Calculated properties

A slab model of the (101) surface of RuIrCu (about 10 Å thick, with Ni for the outermost Cu) was studied in GGA-PBEsol, where its density of states within about 0.2 eV of the Fermi level equals 1.098 states/eV per atom.
Within r²SCAN, the (11-20) surface of BaAuO2 [R-3m] (4.2 Å film) is found to have a density of states within about 0.2 eV of the Fermi level of 1.714 states/eV per atom.
Within HSE, a (10-10) film of Nb6CN2 (about 9 Å thick (on the ordered crystal's own axes), with Ta for the outermost Nb) is found to have a density of states within about 0.2 eV of the Fermi level of 0.489 states/eV per atom.
the Sc5GaTe4 (100) surface [I4/m] (9.1 Å film) was studied in mBEEF, where its density of states within about 0.2 eV of the Fermi level equals 0.656 states/eV per atom.
The (11-20) surface of RuRh2 [P-3m1] (5.3 Å film) was studied in HSE (remark: doubtful), where its density of states within about 0.2 eV of the Fermi level equals 0.975 states/eV per atom.
the AgIn4 (001) surface [I4/m] (9.8 Å film) was studied in r²SCAN (remark: doubtful: the cells may differ in a second way, such as a distortion that only some of them made, so their differences needn't come from the stated change), where its density of states within about 0.2 eV of the Fermi level equals 0.369 states/eV per atom.
the Ti2Ni2GeSi (010) surface [Pmc21] (7.0 Å film) was studied in r²SCAN, where its density of states within about 0.2 eV of the Fermi level equals 0.961 states/eV per atom.
Within BEEF-vdW, a slab model of the (10-11) surface of Sr4In2Ga (about 14 Å thick (on the ordered crystal's own axes)) is found to have a density of states within about 0.2 eV of the Fermi level of 0.985 states/eV per atom.
Within r²SCAN+D3(BJ)-ATM, the (110) surface of Zr4AgZn [P4/mmm] (9.2 Å film) is found to have a density of states within about 0.2 eV of the Fermi level of 1.084 states/eV per atom.
the NbRu2NiAl2 (010) surface [Amm2] (4.2 Å film) was studied in DFT-LDA, where its density of states within about 0.2 eV of the Fermi level equals 0.731 states/eV per atom.
the CaAg2In (110) surface [Fm-3m] (4.9 Å film) was studied in r²SCAN+D3(BJ)-ATM, where its density of states within about 0.2 eV of the Fermi level equals 0.508 states/eV per atom.
Within GGA-PBEsol, the (001) surface of ScZr4N4 [I4/m] (9.1 Å film) is found to have a density of states within about 0.2 eV of the Fermi level of 0.478 states/eV per atom.